Calculated properties

crystal  system  method  remark  result
bare a-Al<sub>2</sub>O<sub>3</sub>  reaction Al(Me2amd)3* + 3 H* (on O) → Al vacancy holding 3 H + Al(Me2amd)3(g) (Me2amd = N,N'-dimethylacetamidinate) at a top Al atom (originally bonded to 3 O), periodic surface cell, 1.11 nm² in area  HSE06-D3(BJ)//r2SCAN+rVV10  not checked against measurements; a state may be metastable; crowded by its periodic images; one patch of a glass that a learned potential made  desorption energy of the etch product 3.06 eV
acid dissociation [Zr(H<sub>3</sub>SiO<sub>4</sub>)(OH)<sub>3</sub>(H<sub>2</sub>O)<sub>2</sub>] ⇌ [Zr(H<sub>3</sub>SiO<sub>4</sub>)(OH)<sub>4</sub>(H<sub>2</sub>O)]⁻ + H⁺ in water  ligand, in any protonation state: silicate  ωB97M-V/SMD//B3LYP-D4 with 12 explicit outer waters  this method missed its lab check; the method's mean absolute error on like measurements is 1.6 log units  pKa at 25 °C 10.6; standard Gibbs energy of reaction at 25 °C 60.5 kJ/mol